Calculated properties

formula; space group; case; method; remark; lowest resonant phonon-scattering frequency (sharp or broad, from the scattering phase shifts) [THz]
zinc-blende GaAs; F-43m; Gd on Ga's site, neutral; r²SCAN + T-matrix; not checked against measurements; 1.3